Simulation summary

Task: estimate the LAK ΔSCF on r2SCAN geometries result for an O atom (neighbours In at 2.06 Å (which has 4 O), In at 2.09 Å (5 O), In at 2.10 Å (6 O); 2.94 Å from the defect) at an O vacancy with one H 2.6 Å away (charge -1; as H on metal; the missing O was bonded to 4 In; the metals nearest to the vacant site are In at 1.8 Å, In at 2.1 Å, In at 2.3 Å, In at 3.0 Å and In at 3.9 Å) in amorphous In2O3 (remark: not checked against measurements; a learned potential made the glass; it may ionize in a larger cell; metals trap two of the electrons, and in HSE06 such forms are almost never as stable as charge +1; without the cell's charged background, about 0.2 eV higher per unit of positive charge).
Answer: O 1s chemical shift in binding energy, referenced to the average of all O sites in the defect-free film -0.15 eV

Task: estimate the rev-vdW-DF2 on r2SCAN+rVV10 geometries result for one CH4 molecule in amorphous GeS2 (at one cell's lowest site, centred 3.13 Å from the nearest atom of the undisturbed glass, closest contact H to S 2.91 Å) (remark: not checked against measurements; a learned potential made the glass).
Answer: solution energy (relative to the free gas, negative if bound) -0.19 eV

Task: estimate the RPBE//r2SCAN+rVV10 result for the ligand transfer F* + SiCl4 → Cl* + SiFCl3, which hands Cl to a top Ga atom (originally bonded to 3 F and 2 O) on fluorinated β-Ga2O3(010), with 11.6 F per nm² (1.37 nm² cell) (remark: not checked against measurements; the ligand ends on another atom; the surface is metastable, as it has a lower form).
Answer: ΔE_reaction, most strongly bound state found to noninteracting products -0.39 eV

Q: What does r²SCAN give for the (V_Si + S_O) complex in α-quartz SiO2 in P3_221, No. 154 (charge 0, C1 symmetry, local vibrational mode: the 2nd highest of 2, mostly of atoms other than the defect's S, in a phonon gap) (remark: the defect's name may not fit its relaxed structure)?
A: The mode kinetic energy fraction on O at 1.61 Å from the defect S atom (higher value of 2 such neighbors) is 0.24, the fraction of the mode's kinetic energy on a nearby O atom (larger contribution of 2 such atoms) is 0.20, the fractional contribution to the mode's kinetic energy from the smaller contributor of 2 oxygen atoms 1.61 Å from the defect's sulfur is 0.17, the mode KE fraction on one nearby Si is 0.12, the kinetic energy distribution (KED) fraction for the S atom in the defect is 0.06 and the normalised kinetic energy distribution (KED) weight of the O atom contributing less to the mode out of 2 nearby is 0.05.

Task: estimate the r²SCAN result for the (Zn_Al + La_Al) complex in alpha-Al2O3 (charge -1, atom: Zn with 6 O at 1.91 to 2.27 Å, part of the defect).
Answer: Zn Bader charge q (ground state) 1.35 e

Task: estimate the optB86b-vdW on r2SCAN geometries result for Sn migration by the vacancy mechanism in Ru2Al3 in I4/mmm (on Al's site, paired with a vacancy of Al) (remark: the same calculation in r2SCAN missed its lab check; an upper bound).
Answer: activation energy of diffusion at a fixed vacancy concentration 1.07 eV

Task: estimate the B2GP-PLYP-D3(BJ)//ωB97X-D3(BJ) result for gaseous Fe(cod) (name: (1,5-cyclooctadiene)iron) (remark: not checked against measurements; a ground state's spin is unsure; more diffuse functions might bind the anion more).
Answer: adiabatic electron affinity (EA_a) 0.06 eV and vertical electron detachment energy of the anion 0.10 eV

Q: What does LDA on r2SCAN+rVV10 geometries give for a freestanding polar orthorhombic (Pmn2_1) HfO2 (100) slab with 8 cation layers (reference cell for hkl: 3.4 × 5.1 × 3.8 Å, adsorbate loading per face: 3 H2O per 39 Å²) (remark: the same calculation in r2SCAN+rVV10 missed its lab check)?
A: The surface formation energy (mean of both faces, relative to the crystal and free H2O at 0 K) is -0.4 J m-2 and the E_ads per H2O on the clean slab (negative if exothermic) is -1.967 eV.

Q: What does HSE06 on r2SCAN+rVV10 geometries give for ZrO2:Ga (Pca2₁, 6.25% cation-site substitution, 1.56% of O sites vacant for charge balance) ((111) layer under equibiaxial strain of 0%, one Zr30Ga2O63 special quasi-random cell, domain-wall-free switching with interchange of spacer and polar sublayers) (remark: not checked against measurements)?
A: The polarization reversal barrier is 26.0 meV per formula unit.

Q: What does ωB97M-V/C-PCM//B3LYP-D4 give for the aqueous cleavage of the Si-O bond of Si(OSiH3)2(OH)-OH (a cluster model of SiO2) by water (3 further explicit waters, in pure water, associative path) (remark: this method missed its lab check; in ωB97M-V/SMD it lies below a neighboring minimum, so is no barrier from that side)?
A: The Gibbs energy ΔG at 25 °C of transition state 2 (2 hydrogen transfers) referenced to infinitely separated reactants is 96.6 kJ mol⁻¹, the Gibbs free energy change at 25 °C from the isolated reactants to the third transition state (transfer of hydrogen) is 85.6 kJ mol⁻¹ and the free energy of the Si–O bond-breaking transition state TS4 relative to the isolated reactants at 25 °C is 51.1 kJ mol⁻¹.

Task: estimate the r²SCAN result for the (V_O + Al_Y) complex in C-type Y2O3 (charge state -2, at the Y site coordinated by 6 O at 2.25–2.33 Å) (remark: such values missed their lab check).
Answer: mean initial-state O 1s binding energy shift of 2 atoms at 3.7 Å from the defect centre, relative to the pristine crystal -0.35 eV, initial-state ΔBE(O 1s) vs. defect-free crystal (single atom at r = 4.7 Å from defect center) -0.54 eV and initial-state ΔBE(O 1s) vs. defect-free crystal (single atom at r = 5.7 Å from defect center) -0.60 eV

Q: What does r2SCAN+rVV10 give for an adsorbed Ga monomer on TiN(111) with a full NH overlayer that continues the N sublattice (remark: an idealized termination)?
A: The d_min(adatom–N) at the saddle point of the lowest-energy hopping path is 2.24 angstrom, the height h at the TS of the most favorable hop, above the top atom of the clean surface is 0.53 angstrom, the Bader charge at the transition state for the most favourable hop is 0.57 e and the abs(μ_spin) on the adatom (Hirshfeld, easiest-hop saddle) is 0.00 μ_B.

Q: What does RPBE on r2SCAN geometries give for a recoiling B atom in BN (hexagonal BN structure, bonded to 3 N, 192-atom cell at 0 K, at r2SCAN+rVV10's lattice, kicked about 3° off [0001], 88° from pointing at a bonded neighbour, on a line that passes 0.2 Å from the N atom 3.2 Å ahead, one trajectory after a recoil of 39.1 eV) (remark: not checked against measurements)?
A: The trajectory's peak potential energy above that of the defect-free crystal is 28.73 eV.

Task: estimate the PBEsol result for interstitial B at the Σ5 (210)[001] symmetric tilt grain boundary in CsCl-type NiAl (B boundary coverage Γ = 1/(0.37 nm²), extension normal to the boundary at 0 K with the in-plane lattice clamped, bicrystal with 88 sites, least width 5.7 Å and 14 Å between adjacent boundaries) (remark: not checked against measurements; too small to tell from the scatter between runs).
Answer: segregation-induced change in ideal GB tensile strength relative to the clean GB 0.0 %

Task: estimate the RPBE on rescaled r2SCAN geometries result for the Al-F complex (substitutional Al and off-center substitutional F on two Ru sites) in hexagonal Ru in P6_3/mmc, No. 194 (separated by 3.60 Å, their lattice sites by 4.27 Å, 3 host atoms adjacent to both, 3 Ru around F, 96-site supercell) (remark: the same calculation in r2SCAN missed its lab check on indium's pairs in Cu and Ag; may include binding to the vacancy beside F; the interaction reaches far, so further shells and periodic images may matter).
Answer: binding energy (positive for attraction) -0.105 eV

Task: estimate the HSE06 on r2SCAN geometries result for a Ga atom (bonded to 4 O; 2.60 Å from the defect) at interstitial H (charge +1; as a hydroxyl; nearest metals Ga at 2.5 Å, Ga at 2.6 Å, In at 2.8 Å, Ga at 2.8 Å and In at 2.9 Å) in a-In-Ga-O (cation ratio In:Ga = 1:5) (remark: such values missed their lab check; a learned potential made the glass).
Answer: NQCC C_Q for Ga-71 -29.6 MHz

Q: What does LAK on r2SCAN geometries give for an O atom (bonded to 2 Ga and 2 Zn at 1.88 to 2.11 Å) in amorphous oxide with a metal composition of In:Ga:Zn = 1:3:6 (defect-free, melt-quenched sample 8) (remark: such values missed their lab check; a learned potential made the glass)?
A: The nuclear quadrupole coupling constant C_Q of ¹⁷O is 1.44 MHz.

Q: What does r2SCAN+rVV10 give for the etch step *Zr + *OH + HI(g) → *Zr-I + H2O(g) (HI turning OH into H2O) on hydroxylated monoclinic ZrO2(001) slab with 7.5 bridging OH per square nanometre (1.07 nm² slab model)?
A: The Zr-I distance at the transition state (a bond that the reaction forms) is 3.54 Å, the O-H distance at the transition state (a bond that the reaction forms) is 1.65 Å, the iodine–hydrogen separation in the transition state for the bond that breaks is 1.70 angstrom, the O···Zr distance in the TS, shorter of the two bonds that break is 2.22 angstrom and the O-Zr bond length at the saddle point, longer of two broken bonds is 2.33 angstrom.

Q: What does DD-RSH-CAM give for an In_Cd center in cubic CdTe?
A: The d_NN(In–Te) at q = +1 is 2.80 angstrom and the indium displacement from the lattice site in the +1 charge state is 0.00 angstrom.

Task: estimate the HSE06-D3(BJ)//r2SCAN+rVV10 with a ωB97M-V cluster correction result for the etch step (*Si)(*SiH)2Si(NH2) + HF(g) → (*Si)(*SiH)SiF(NH2) + *SiH2 (HF breaking the Si-Si chain bond) on H-covered Si(110) with one adatom bound to each topmost Si (1.25 nm² slab model) (remark: r2SCAN+rVV10 missed its lab check on barriers).
Answer: forward barrier from the adsorbed state 2.17 eV, transition state energy E_TS referenced to the free reactants 1.70 eV and backward barrier 1.89 eV

Task: estimate the r²SCAN result for tetragonal Sn in I4_1/amd, No. 141 (A5 (β-Sn) structure, shear system (010)[001], other stress components free to relax).
Answer: interatomic distance of the Sn-Sn neighbours stretched most by the load at 7.4% strain in shear 3.099 angstrom, interatomic distance of the Sn-Sn neighbours stretched most by the load at 7.9% strain in shear 3.107 angstrom, interatomic distance of the Sn-Sn neighbours stretched most by the load at 8.8% strain in shear 3.144 angstrom and interatomic distance of the Sn-Sn neighbours stretched most by the load at 10.5% strain in shear 3.190 angstrom

Q: What does HSE06 give for Ni on Mg's site in MgO in Fm-3m (charge +1, spin 1/2, about D4h symmetry, nucleus: Ni with 6 O at 1.94 to 2.13 Å, part of the defect and with the most spin) (remark: transition-metal guests' couplings missed their lab check; much of the isotropic part may be the PAW potential's error; the orbital term is left out, and may be large)?
A: The smallest-magnitude principal value of the ⁶¹Ni hyperfine tensor is -89.1 MHz, the ⁶¹Ni principal hyperfine coupling constant of intermediate magnitude is 119 MHz, the largest-magnitude principal value of the ⁶¹Ni hyperfine tensor is 119 MHz and the core-electron contribution to the isotropic hyperfine constant A_iso of nickel-61 is 93.5 MHz.

Q: What does r2SCAN on HSE06 geometries give for Mn on Si's site in 3C-SiC in F-43m (3C polytype, charge +1, spin 1, about Td symmetry, nucleus: Mn with 4 C at 1.92 Å, part of the defect and with the most spin) (remark: not checked against measurements; may be spin-contaminated)?
A: The ⁵⁵Mn NQCC (eQV_zz/h) is 0.00 MHz.

Task: estimate the PBEsol result for Zn_5/β-Mo2N(001) (bare surface) (no chemical reaction with the support) (remark: the same calculation in r2SCAN+rVV10 missed its lab check).
Answer: heaped or upright minus flat-lying energy difference 1.62 eV